First-principles data

## amorphous InGaZnO_x (In/Ga/Zn molar ratio 3/2/1), Zn atom (bonded to 4 O; 3.43 Å from the defect) at an O vacancy holding two H (charge +2; as one H on metal and a hydroxyl; the missing O was bonded to 2 In and 1 Zn; nearest metals In at 1.9 Å, Zn at 2.3 Å, In at 2.6 Å, Ga at 2.9 Å and Ga at 3.3 Å)
HSE06 on r²SCAN geometries results
remark: such values missed their lab check; a learned potential made the glass
⁶⁷Zn quadrupole coupling constant (C_Q): 29.7 MHz

## a-InGaZnO4 at a low density of 5.24 g/cm³, O atom (of a hydroxyl; neighbours Zn at 1.98 Å (which has 4 O), In at 2.15 Å (5 O), In at 2.31 Å (4 O); H at 0.967 Å; 0.97 Å from the defect) at interstitial H (charge -1; as a hydroxyl; nearest metals Zn at 2.5 Å, In at 2.7 Å, In at 2.7 Å, Zn at 3.1 Å and In at 3.3 Å)
HSE06 on r²SCAN geometries results
remark: such values missed their lab check; a learned potential made the glass; it may ionize in a larger cell; metals trap two of the electrons, and in HSE06 such forms are almost never as stable as charge +1; includes a lasting rearrangement of the glass
oxygen-17 quadrupolar coupling C_Q: -6.70 MHz
asymmetry parameter of the nuclear quadrupole interaction: 0.30

## CNH2* dissociation into NH2* and C* on the Ni/Si-terminated NiSi(111) surface
harmonic transition-state theory on RPBE//rev-vdW-DF2 results
remark: the surface itself rearranges
log10 of the backward rate constant in site⁻¹ s⁻¹ at 300 °C and unit coverages: 0.1

## bare Mo(110), reaction Mo(CO)6 → Mo(CO)5* + CO* at a full inhibitor layer of trimethoxy(propyl)silane (bound by Si(nPr)(OMe)3 → SiC5H13O2* + CH2O* + ½ H2; 2.0 per nm²), 1.54 nm² cell, gas at 10 Pa
transition-state theory on rev-vdW-DF2//r²SCAN+rVV10 results
remark: not checked against measurements; from a constrained structure, not a true saddle; other bonds change too; the inhibitors move aside, over an unknown barrier; the top may be a constrained point on the way into the layer; with estimated vibrations
activation energy for reaction out of the adsorbed state from the Arrhenius equation at 250 °C: 1.05 eV
log10 of the first-order rate constant for reaction of the adsorbed species, in s⁻¹, at 250 °C: 2.0
log10 of the reverse rate constant in s⁻¹ at 250 °C: -12.5
log10 of the fraction of impinging molecules that react at 250 °C: -11.0

## rock-salt TaC in Fm-3m
RPBE results
a: 4.495 Å
observed: a = 4.45 Å

## perovskite SrTiO3, (110) film at 0% biaxial strain, space group R3c, pseudocubic axes a ≤ b, single domain at 0 K and fixed strain
r²SCAN+rVV10 with PBEsol's Born charges and ε∞ results
remark: this method missed its lab check; functionals disagree on how polar it is; seems to include a switch that may be irreversible; the cell is polar, so this may be a frozen ferroelectric's response; its symmetry isn't settled; omits the quantum motion that keeps real SrTiO3 non-polar
cross-plane relative permittivity εr from the D–E chord between ±1 MV/cm: 280
electric-field-induced polarisation at 1 MV/cm along the stiffer of the two film-normal directions: 12.97 μC cm⁻²
energy density ∫E dP on charging to 1 MV/cm in the stiffer of the two out-of-plane directions: 4.90 J/cm³

## TaNF3* decomposition to TaF3* + N* on the N termination of ε-TaN(10-11)
r²SCAN+rVV10//rev-vdW-DF2 results
remark: this method puts whole depositions too far uphill
energy change of the surface reaction, each species adsorbed on its own: 0.95 eV

## gaseous Mo(NH2)4, name: tetraamidomolybdenum
CCSD(T)//ωB97X-D3(BJ) results
remark: not checked against measurements
vertical ionisation energy (VIE): 5.96 eV
adiabatic ionization energy (AIE): 5.88 eV

## layered hexagonal (held flat) AlN, clamped to the wurtzite phase's (0001) plane at +1% biaxial strain
r²SCAN results
remark: not checked against measurements
lattice constant a: 3.138 Å
cell length c: 4.352 Å

## Al5Mo in R-3c, randomly placed Mo vacancies, 6.2 per 100 lattice sites, or 38% of the Mo sites
GGA-PBEsol results
rms displacement u_rms of atoms from their lattice sites: 0.07 Å
largest principal strain against the perfect crystal at equal volume (in any cell, uncertain by up to 2 points): 0.8 %

## MFM capacitor at V = 0 (film: Pca21 Hf0.5Zr0.5O2 (001), both electrodes: W (110)), 8 cation planes thick, ordered alloy, bcc W strained to fit the film, abrupt single-domain model, polarization counted from cubic fluorite, with Nb in place of all the outermost cations and 1/2 O added for each outermost cation at its top interface
r²SCAN+rVV10 results
remark: not checked against measurements
interface-averaged electron Schottky barrier in the up-polarized state minus that in the down-polarized state: -0.28 eV
Eup − E_down per unit area: -0.63 J m-2
voltage on the top electrode that equalizes the depths of the two ferroelectric wells, to first order: 0.55 V

## SiH2(NHtBu)2 adsorbed on amorphous Al2O3 with 7.2 F per nm², undissociated, 0.45 molecules/nm²
rev-vdW-DF2//r²SCAN+rVV10 results
remark: not checked against measurements; one small patch, and a learned potential made the glass; the surface is metastable, as it has a lower form; a bond of the surface opens
E_ads (negative for stable adsorption): -1.86 eV

## low quartz (silicon(IV) oxide), silicon vacancy, μ_tot(q = -3) = 1 μB, μ_tot(q = -4) = 0 μB, q = -4 in a metastable atomic configuration
r²SCAN results
remark: an unsure charge correction; one vibration describes it poorly; such values missed their lab check
Huang–Rhys factor on the q = -3 potential energy surface, starting from the q = -4 structure: 33
effective vibrational energy ħΩ of the charge -3 state along the -3/-4 configuration coordinate: 18 meV
Huang–Rhys factor on the q = -4 potential energy surface, starting from the q = -3 structure: 62
effective vibrational energy ħΩ of the charge -4 state along the -3/-4 configuration coordinate: 21 meV
emission linewidth at 0 K for hole capture by the -4 charge state: 0.50 eV

## gas-phase dissociation MoO2(OEt)⁻ → MoO(OEt)⁻ + O
ωB97M-V//ωB97X-D3(BJ) results
remark: not checked against measurements
energy of dissociation at 0 K: 7.06 eV

## Y substituting for Hf at the 180° domain wall on (100) in ferroelectric orthorhombic (Pca2_1) Hf0.5Zr0.5O2, with the tetragonal pattern reversed and the polar layers in register, cations ordered in planes that alternate along c, charge -1, defect at (0, 0, 0) of the non-polar parent's cell, one defect per 51 Å² of wall
r²SCAN+rVV10 results
minimum Y bond length at the lowest-energy domain-wall site: 2.15 Å
net atomic charge of Y from Bader analysis, most stable site at the DW: 2.24 e
shortest bond length of Y in the energetically favoured domain: 2.15 Å
Y Bader charge in the more stable domain: 2.24 e

## elementary step CH2OH* + * → HCHO* + H* on Mo5Si3(110) with Si termination
optB88-vdW//rev-vdW-DF2 results
remark: the same calculation in rev-vdW-DF2 missed its lab check
Ea from the adsorbed reactant: 0.82 eV

## monoclinic hafnium(IV) oxide, palladium replacing hafnium, total spin moment of 2 μB in the +2 charge state and 1 μB in the +1 charge state
HSE results
remark: the host also self-traps holes; such energies were too low in their lab check
vertical valence-band-to-defect transition energy, initial charge +2: 1.18 eV

## gaseous CCl4⁺, doublet, in loosely held pieces, cation of: carbon tetrachloride
ωB97X-D3(BJ) results
zero-point energy: 0.243 eV
lowest harmonic frequency: 44 cm^-1
highest harmonic frequency: 1032 cm^-1

## diamond cubic Si in Fd-3m, Zn on Si's site, net spin 1 μB at charge -1 and 0 μB at charge -2
HISS results
remark: this level is far from its measurements; such values missed their lab check
reorganisation energy λ for q = -1, starting at the q = -2 equilibrium geometry: 0.18 eV
Huang–Rhys factor on the q = -1 potential energy surface, starting from the q = -2 structure: 7.4
effective vibrational energy ħΩ of the charge -1 state along the -1/-2 configuration coordinate: 24 meV
reorganisation energy λ for q = -2, starting at the q = -1 equilibrium geometry: 0.22 eV
Huang–Rhys factor on the q = -2 potential energy surface, starting from the q = -1 structure: 7.2
effective vibrational energy ħΩ of the charge -2 state along the -1/-2 configuration coordinate: 30 meV

## the reactant complex of the gas-phase ligand exchange RhH(CO)4 + AlCl3 → RhCl(CO)4 + AlHCl2, singlet
ωB97X-D3(BJ) results
aluminum–hydrogen distance for the bond that the reaction forms: 2.99 Å
Al-H Mayer bond order (bond formed by the reaction): 0.00

## amorphous In-Zn-O with In:Zn = 1:1, O atom (bonded to 3 In and 1 Zn; 2.61 Å from the defect) at an O vacancy holding one H (charge +1; as H on metal; the missing O was bonded to 4 In; nearest metals In at 2.1 Å, In at 2.2 Å, In at 2.8 Å, Zn at 3.2 Å and In at 3.2 Å)
r²SCAN results
remark: such values missed their lab check; a learned potential made the glass; includes a lasting rearrangement of the glass
oxygen-17 quadrupolar coupling C_Q: 3.28 MHz
asymmetry parameter of the nuclear quadrupole interaction: 0.39

## SiO2 on fully strained Si0.75Ge0.25(001) (a∥ = a_Si), Si dangling bond (backed by two Si and one Ge, a model of the Pb1 centre) near the interface, 1.0 Å into the Si0.75Ge0.25 from interface 1, total charge 0, reaction: Si-H + HF → Si-F + H2
HISS results
remark: one path at one site in one model; the reactants have a lower arrangement; not checked against measurements
EIS − [E(neutral passivated site) + E(HF, gas)]: 0.03 eV

## the gas-phase dissociative ionization e⁻ + Ni(CO)(N2) → Ni(CO)⁺ + N2 + 2 e⁻
B2GP-PLYP-D3(BJ)//ωB97X-D3(BJ) results
remark: not checked against measurements
thermochemical threshold Eth(0 K): 9.96 eV

## coincidence interface of IrAl(110) with Ta-terminated WC-type TaN(0001), 9:16 supercell match, relative rotation 5.9°, with the strain (-0.4% and -4.2%) applied to TaN
RPBE results
remark: the same calculation in r2SCAN missed its lab check; an idealized interface; the partner is strained, as a thick film wouldn't be
work of adhesion: 4.09 J m-2

## Ta substituting for Hf at the 180° domain wall on (010) in ferroelectric orthorhombic (Pca2_1) Hf0.5Zr0.5O2, same tetragonal pattern in both domains, no polar-layer offset, cation species alternating by plane along [001], defect charge +1, site (0, 0, 0) of the nonpolar parent cell, wall area per defect 53 Å², wall moving by the shift-inside path (O stays within its cation tetrahedron)
r²SCAN on r²SCAN+rVV10 geometries results
remark: not checked against measurements; uncorrected for its images' field, which can attract the wall
energy barrier for the domain wall to step through the defect in the easier direction: 0.285 eV
migration barrier for the domain-wall step through the defect, harder direction: 0.344 eV
overall energy barrier for the domain wall to pass the defect, easier direction: 0.356 eV
overall energy barrier for the domain wall to pass the defect, harder direction: 0.356 eV

## gallium mononitride (GaN), pair made of a gallium vacancy and the hydrogen interstitial, charge -1, spin 1/2, about C1 symmetry, nucleus: N with 3 Ga at 1.93 to 1.94 Å, with the most spin
DD-PBE0 on HSE06 geometries results
¹⁴N Fermi contact hyperfine constant: 32.5 MHz
axial part b of the ¹⁴N hyperfine interaction (A∥ = a_iso + 2b): 37.1 MHz
e²Qq/h (¹⁴N): 3.97 MHz
net unpaired spin inside the atomic Voronoi polyhedron: 0.805 electrons

## anatase TiO2 with 1 Zr for Ti in 8 formula units, (101) film at +2% biaxial strain, space group P1, the ideal anatase cell's axes, single domain at 0 K and fixed strain
DFT-LDA results
remark: the same calculation in r2SCAN+rVV10 missed its lab check; the cell is polar, so this may be a frozen ferroelectric's response
average static permittivity ⟨εs⟩: 69.4
static dielectric constant perpendicular to the film: 46.1
a-axis static dielectric constant: 51.9
static relative permittivity along the b axis: 127
static relative permittivity along the c axis: 29.1

## gaseous Cu(OMe)
PBE0-D3(BJ) results
magnitude of the dipole moment: 3.50 D
HOMO level: -6.34 eV
theoretical HOMO–LUMO gap: 3.73 eV
zero-point correction: 106.6 kJ/mol
molar entropy under standard conditions of pressure, 298 K: 286 J/(mol K)
strongest IR band position (harmonic): 1114 cm^-1

## rock salt scandium monoantimonide, at the r2SCAN equilibrium geometry
LAK + Boltzmann transport with a constant relaxation time results
remark: the same calculation in r2SCAN missed its lab check on Hall coefficients for a constant mean free path; without dispersion, so weakly bound layers or chains may lie too far apart; the mean Hall coefficient's sign depends on the scattering that is assumed
295 K ordinary Hall coeff. (low field, − for electrons, + for holes): 5.79 ×10⁻¹⁰ m³/C

## Al(CH3CH(CH2)CH3)(CH2CHCH2) adsorbed on Al/Rh-terminated RhAl(110)
RPBE//rev-vdW-DF2 results
remark: the same calculation in rev-vdW-DF2 missed its lab check
formation energy E_f with respect to solid aluminum and gaseous CH4 and H2: 5.68 eV

## C–H activation step C5H6(a) → C5H5(a) + H(a) on nickel (111)
RPBE//rev-vdW-DF2 results
remark: not checked against measurements
energy change of the surface reaction, each species adsorbed on its own: -0.52 eV

## cubic diamond (carbon), iron substitutional, total spin moment of 1 μB in the +1 charge state and 0 μB in the 0 charge state
DD-r²SCAN results
remark: such values missed their lab check
emission linewidth at 0 K for electron capture by the +1 charge state: 0.22 eV
emission linewidth at 0 K for hole capture by the 0 charge state: 0.21 eV